Calculated properties

rev-vdW-DF2 gives the band of the Si-O stretch of OH bonded to Hf and Si (mixed with the motion of the slab's own bonds; one mode per cell) at the reacting site after the step Hf-O-H* + SiH3(NiPr2) → Hf-O-SiH3* + HNiPr2 (earlier: HfCl4 binds at O-H and loses Cl as HCl, then H2O replaces the grafted group's Cl with OH, releasing HCl (three times)) on α-cristobalite SiO2(101) with 4.9 single silanols per nm² (1.6 nm² cell) (remark: such values missed their lab check in r2SCAN+rVV10; the product may have lower forms) a harmonic frequency ω of 822 cm^-1.
r2SCAN+rVV10 predicts that the band of the Si-P stretch of PH2 bonded to Si (mixed with the motion of the slab's own bonds; one mode per cell) at the reacting site after the step PH3(g) → PH2* + H* (at an adatom and the nearest rest atom (bare Si and bare Si)) on clean Si(111)-2×2 with adatoms (A_cell = 1.5 nm²) (remark: the product may have lower forms) has a harmonic frequency ω of 461 cm^-1 and a harmonic frequency ω of the deuterated analog (D for H) of 448 cm^-1.
rev-vdW-DF2 gives the band of the symmetric C-H stretch of CH3 bonded to N (4 modes per cell) at the reacting site after the step N-H* + Hf(NMe2)4 → N-Hf(NMe2)3* + HNMe2 on β-Si3N4(0001) with 6.0 NH2 and 6.0 NH per nm² (1.5 nm² cell) (remark: such values missed their lab check in r2SCAN+rVV10; the product may have lower forms) a harmonic vibrational frequency (intensity-weighted average) of 2827 cm^-1.
rev-vdW-DF2 gives the band of the bend of OH bonded to two Al (mixed with the bend of OH bonded to two Al and Mo; the 2nd highest in wavenumber of 4 such; 2 modes per cell) at the reacting site after the step O-H* + MoOCl4 → O-MoOCl3* + HCl on hydroxyl-covered (0001) face of alpha-Al2O3 with 15.3 bridged OH groups/nm² (A_cell = 1.4 nm²) (remark: such values missed their lab check in r2SCAN+rVV10; the product may have lower forms) a harmonic vibrational frequency (intensity-weighted average) of 915 cm^-1.
DFT-r2SCAN predicts that Hf-site Si adjacent to N in an interstitial position in monoclinic HfO2 (charge +1, C1 symmetry, local vibrational mode: the highest of 4) (remark: its lab check passed, but had no case like this) has a harmonic frequency ω of 1015 cm^-1, a harmonic wavenumber after ¹⁴N → ¹⁵N isotopic substitution at the defect N atom of 997 cm^-1, a harmonic frequency with the defect's ²⁸Si replaced by ³⁰Si of 1014 cm^-1 and an ω_harm (¹⁶O→¹⁸O, one O at 1.42 Å from defect N) of 999 cm^-1.